{"compound": "monoclinic Sr4Te3Se", "space_group": "#13", "system": "at 300 K", "method": "r2SCAN+rVV10", "cubic forces at classical thermal displacements percent of harmonic": 19, "four phonon percent of heat carrying phonons scattering": 11}